[r2SCAN meta-GGA] Pb2Si3Ge5 (space group Imm2): DOS within ~0.4 eV of EF = 0.064 states/eV per atom
[r²SCAN+rVV10] ordered MoS0.5Te1.5 (space group P3m1, trigonal), Bi atom occupying a Te lattice site (BiTe) (site 3 of 3), substitution level 1/12: cell parameter a = 3.459 Å, c-axis length = 13.64 Å, average distance from the dopant site to its 3 nearest neighbors = 2.873 Å, volume change per atom = 0.238 %
[DFT (PBEsol)] SnSi4C3Ge2 (space group Cm, monoclinic), neutral Li interstitial (Li_i), cell size N_atoms = 30: largest displacement of a host atom = 0.131 Å
[SevenNet-l3i5 (machine-learned potential)] LuNbO4 (space group P2/c), (001) surface, 10.5 Å film: γ_surf = 0.81 J/m2
[DFT (PBE)] NbV2WSi8 (space group Pmmm, orthorhombic): cell parameter a = 3.197 Å, lattice constant b = 6.414 Å, c-axis length = 7.923 Å
[r2SCAN meta-GGA] Zr3NbC4 (space group R-3m, rhombohedral), B atom occupying a C lattice site (BC) (next to 6 Zr), substitution level 1/16: DOS within ~0.4 eV of EF = 0.235 states/eV per atom
[DFT-LDA] Te5Se (space group C2, monoclinic), (100) surface plane, 17.6 Å thick film: ionization potential (IP) = 5.13 eV
[DFT (PBE)] BaPbSn2O6 (space group I-42m, tetragonal), (100) surface plane, 8.8 Å thick film: ionization potential (IP) = 5.73 eV